With DFT-r2SCAN, we obtain for Hf3PbC2 (P63/mmc, #194) a ΔHf of -0.88 eV atom⁻¹.

With r2SCAN+rVV10, we obtain for MoSbOF9 (P21/c) a ΔHf of -2.54 eV atom⁻¹.